Calculated properties

According to PBE+U, double perovskite barium manganese tungstate has a formation energy of -2.8 eV atom⁻¹.
At the LDA level, orthorhombic Ga4TeSeS2 (#42) (remark: doubtful: it includes the strain energy of another functional's geometry) shows a formation energy of -0.4 eV atom⁻¹.
According to SevenNet-l3i5+D3(BJ) (machine-learned potential), monoclinic SnSiO4 (#3) has a formation energy of -2.1 eV atom⁻¹.
At the PET-OMat-S (machine-learned potential) level, rhombohedral ZnCu3 (#166) shows a formation energy of 0.0 eV atom⁻¹. In experiments on ZnCu3 (phase not stated), the formation enthalpy is -30.1 kJ/mol, or -0.0781 eV/atom (298 K).
According to PET-MAD-S 1.6+D3(BJ) (machine-learned potential), Ru4Ge3Pb (R3) has a formation energy of 0.0 eV atom⁻¹.
According to MACE-MPA-0 (machine-learned potential), trigonal W3Zr2NbN6 (#156) has a formation energy of -0.7 eV atom⁻¹.
According to PBE+U, tetragonal MnAg2LiO3 (#136) has a formation energy of -1.2 eV atom⁻¹.
At the PBEsol level, GeO2 (I-4m2) shows a formation energy of -1.6 eV atom⁻¹. As measured, GeO2 (quartz type, P3121) has a formation enthalpy of -131.7 kcal/mol.
According to LDA, orthorhombic silver phosphide (#25) (remark: doubtful: it includes the strain energy of another functional's geometry) has a formation energy of 0.2 eV atom⁻¹.
According to PBE, rhombohedral AgYOTe (#160) (remark: doubtful: it includes the strain energy of another functional's geometry) has a formation energy of -1.4 eV atom⁻¹.
At the PBEsol level, NbV3Se8 (C2/m) shows a formation energy of -0.7 eV atom⁻¹.
At the PET-OMat-S (machine-learned potential) level, monoclinic Sn2Pb2Se3Te3 (#8) (remark: doubtful: it includes the strain energy of another functional's geometry) shows a formation energy of -0.3 eV atom⁻¹.